Within PBEsol (partly with r2SCAN force constants) + T-matrix and Boltzmann transport, an interstitial aluminum atom in diamond-cubic Ge in Fd-3m, cubic ([defect] = 1×10²⁰ cm⁻³, q = +1, ignoring scattering from mobile carriers) (remark: the same calculation in r2SCAN missed its lab check on dopants that give free carriers; from a small supercell, whose images affect the defect strongly; the host's gap nearly or wholly closes in this functional) is found to have a mean defect-induced phonon scattering rate at 0.5 THz of 0.036 ns⁻¹, a mean defect-induced phonon scattering rate at 1 THz of 0.67 ns⁻¹, a mean defect-induced phonon scattering rate at 1.5 THz of 17 ns⁻¹, a mean defect-induced phonon scattering rate at 2 THz of 41 ns⁻¹, a mean defect-induced phonon scattering rate at 3 THz of 42 ns⁻¹ and a mean defect-induced phonon scattering rate at 4 THz of 250 ns⁻¹. Bromine on the nitrogen site in wurtzite AlN ([defect] = 1×10²⁰ cm⁻³, q = +2, ignoring scattering from mobile carriers) was studied in r2SCAN + T-matrix and Boltzmann transport (remark: this method missed its lab check on dopants that give free carriers; the defect's scattering is probably a little low), where its mean defect-induced phonon scattering rate at 2 THz equals 1.3 ns⁻¹, its mean defect-induced phonon scattering rate at 3 THz equals 14 ns⁻¹, its mean defect-induced phonon scattering rate at 4 THz equals 260 ns⁻¹, its mean defect-induced phonon scattering rate at 6 THz equals 110 ns⁻¹, its mean defect-induced phonon scattering rate at 8 THz equals 140 ns⁻¹ and its mean defect-induced phonon scattering rate at 12 THz equals 150 ns⁻¹. Chromium on the silicon site in 3C-SiC in F-43m, cubic ([defect] = 1×10²⁰ cm⁻³, q = +2, ignoring scattering from mobile carriers) was studied in HSE06 (partly with r2SCAN force constants) + T-matrix and Boltzmann transport (remark: the same calculation in r2SCAN missed its lab check on dopants that give free carriers; the defect's scattering is probably a little low; from a small supercell, whose images affect the defect strongly), where its mean defect-induced phonon scattering rate at 2 THz equals 0.18 ns⁻¹, its mean defect-induced phonon scattering rate at 3 THz equals 0.95 ns⁻¹, its mean defect-induced phonon scattering rate at 4 THz equals 3.3 ns⁻¹, its mean defect-induced phonon scattering rate at 6 THz equals 28 ns⁻¹, its mean defect-induced phonon scattering rate at 8 THz equals 120 ns⁻¹ and its mean defect-induced phonon scattering rate at 12 THz equals 90 ns⁻¹. Interstitial Si in zinc-blende BP in F-43m (neutral, 1e20 defects/cm³) was studied in PBEsol (partly with r2SCAN force constants) + T-matrix and Boltzmann transport (remark: the same calculation in r2SCAN missed its lab check; from a small supercell, whose images affect the defect strongly), where its mean defect-induced phonon scattering rate at 1.5 THz equals 0.15 ns⁻¹, its mean defect-induced phonon scattering rate at 2 THz equals 0.53 ns⁻¹, its mean defect-induced phonon scattering rate at 3 THz equals 3.9 ns⁻¹, its mean defect-induced phonon scattering rate at 4 THz equals 31 ns⁻¹, its mean defect-induced phonon scattering rate at 6 THz equals 170 ns⁻¹ and its mean defect-induced phonon scattering rate at 8 THz equals 140 ns⁻¹. Hafnium on the gallium site in beta-Ga2O3 in C2/m, monoclinic (octahedrally coordinated Ga site, q = +1, defect density 1e20 cm⁻³, without phonon-carrier scattering) was studied in PBEsol (partly with r2SCAN force constants) + T-matrix and Boltzmann transport (remark: the same calculation in r2SCAN missed its lab check on dopants that give free carriers; the defect's scattering is probably a little low), where its mean defect-induced phonon scattering rate at 1.5 THz equals 4.9 ns⁻¹, its mean defect-induced phonon scattering rate at 2 THz equals 60 ns⁻¹, its mean defect-induced phonon scattering rate at 3 THz equals 95 ns⁻¹, its mean defect-induced phonon scattering rate at 4 THz equals 62 ns⁻¹ and its mean defect-induced phonon scattering rate at 6 THz equals 42 ns⁻¹. Hf on Si's site in diamond cubic Si in Fd-3m (neutral, Hf relaxed off the site, 1e20 defects/cm³) was studied in HSE06 (partly with r2SCAN force constants) + T-matrix and Boltzmann transport (remark: the same calculation in r2SCAN missed its lab check; from a small supercell, whose images affect the defect strongly), where its mean defect-induced phonon scattering rate at 1 THz equals 2.5 ns⁻¹, its mean defect-induced phonon scattering rate at 1.5 THz equals 190 ns⁻¹, its mean defect-induced phonon scattering rate at 2 THz equals 180 ns⁻¹, its mean defect-induced phonon scattering rate at 3 THz equals 150 ns⁻¹, its mean defect-induced phonon scattering rate at 4 THz equals 200 ns⁻¹ and its mean defect-induced phonon scattering rate at 6 THz equals 150 ns⁻¹. Substitutional palladium in cubic diamond (C) ([defect] = 1×10²⁰ cm⁻³, q = +2, ignoring scattering from mobile carriers) was studied in HSE06 (partly with r2SCAN force constants) + T-matrix and Boltzmann transport (remark: the same calculation in r2SCAN missed its lab check on dopants that give free carriers; from a small supercell, whose images affect the defect strongly), where its mean defect-induced phonon scattering rate at 4 THz equals 12 ns⁻¹, its mean defect-induced phonon scattering rate at 6 THz equals 870 ns⁻¹, its mean defect-induced phonon scattering rate at 8 THz equals 49 ns⁻¹, its mean defect-induced phonon scattering rate at 12 THz equals 38 ns⁻¹, its mean defect-induced phonon scattering rate at 16 THz equals 88 ns⁻¹ and its mean defect-induced phonon scattering rate at 24 THz equals 120 ns⁻¹. Nitrogen on the oxygen site in monoclinic HfO2 (three-coordinate oxygen site, charge state -1, defect density 1 × 10^20 cm^-3, without electron-phonon scattering) was studied in PBEsol (partly with r2SCAN force constants) + T-matrix and Boltzmann transport (remark: the same calculation in r2SCAN missed its lab check on dopants that give free carriers; the defect's scattering is probably a little low; the host's anharmonic force constants fit less well than usual), where its mean defect-induced phonon scattering rate at 1.5 THz equals 0.23 ns⁻¹, its mean defect-induced phonon scattering rate at 2 THz equals 0.92 ns⁻¹, its mean defect-induced phonon scattering rate at 3 THz equals 10 ns⁻¹, its mean defect-induced phonon scattering rate at 4 THz equals 15 ns⁻¹, its mean defect-induced phonon scattering rate at 6 THz equals 13 ns⁻¹ and its mean defect-induced phonon scattering rate at 8 THz equals 29 ns⁻¹. Tungsten on the aluminum site in B3 AlP (q = +1, S = 2/2, without phonon–carrier scattering, n_def = 1×10²⁰ cm⁻³) was studied in PBEsol (partly with r2SCAN force constants) + T-matrix and Boltzmann transport (remark: the same calculation in r2SCAN missed its lab check on dopants that give free carriers; the defect's scattering is probably a little low; leaves out scattering by the defect's spin or reorientation), where its mean defect-induced phonon scattering rate at 1 THz equals 2.1 ns⁻¹, its mean defect-induced phonon scattering rate at 1.5 THz equals 24 ns⁻¹, its mean defect-induced phonon scattering rate at 2 THz equals 330 ns⁻¹, its mean defect-induced phonon scattering rate at 3 THz equals 93 ns⁻¹, its mean defect-induced phonon scattering rate at 4 THz equals 85 ns⁻¹ and its mean defect-induced phonon scattering rate at 6 THz equals 70 ns⁻¹. Phosphorus on the aluminum site in zincblende AlAs in F-43m, cubic ([defect] = 1×10²⁰ cm⁻³, q = +2, ignoring scattering from mobile carriers) was studied in HSE06 (partly with r2SCAN force constants) + T-matrix and Boltzmann transport (remark: the same calculation in r2SCAN missed its lab check on dopants that give free carriers; the defect's scattering is probably a little low), where its mean defect-induced phonon scattering rate at 0.5 THz equals 0.0030 ns⁻¹, its mean defect-induced phonon scattering rate at 1 THz equals 0.074 ns⁻¹, its mean defect-induced phonon scattering rate at 1.5 THz equals 0.53 ns⁻¹, its mean defect-induced phonon scattering rate at 2 THz equals 3.9 ns⁻¹, its mean defect-induced phonon scattering rate at 3 THz equals 47 ns⁻¹ and its mean defect-induced phonon scattering rate at 4 THz equals 29 ns⁻¹. Molybdenum on the tin site in rutile SnO2 in P4_2/mnm, tetragonal ([defect] = 1×10²⁰ cm⁻³, q = +2, ignoring scattering from mobile carriers) was studied in r2SCAN + T-matrix and Boltzmann transport (remark: this method missed its lab check on dopants that give free carriers; the defect's scattering is probably a little low; the change in the bonds probably reaches beyond the atoms calculated), where its mean defect-induced phonon scattering rate at 1.5 THz equals 1.6 ns⁻¹, its mean defect-induced phonon scattering rate at 2 THz equals 36 ns⁻¹, its mean defect-induced phonon scattering rate at 3 THz equals 59 ns⁻¹, its mean defect-induced phonon scattering rate at 4 THz equals 71 ns⁻¹, its mean defect-induced phonon scattering rate at 6 THz equals 69 ns⁻¹ and its mean defect-induced phonon scattering rate at 8 THz equals 130 ns⁻¹. Within HSE06 (partly with r2SCAN force constants) + T-matrix and Boltzmann transport, iron on the zinc site in wurtzite ZnO in P6_3mc, hexagonal (q = +1, S = 5/2, without phonon–carrier scattering, n_def = 1×10²⁰ cm⁻³) (remark: the same calculation in r2SCAN missed its lab check on dopants that give free carriers; the defect's scattering is probably a little low; leaves out scattering by the defect's spin or reorientation; the longest shear waves are probably too slow) is found to have a mean defect-induced phonon scattering rate at 0.5 THz of 0.0029 ns⁻¹ and a mean defect-induced phonon scattering rate at 1 THz of 0.045 ns⁻¹.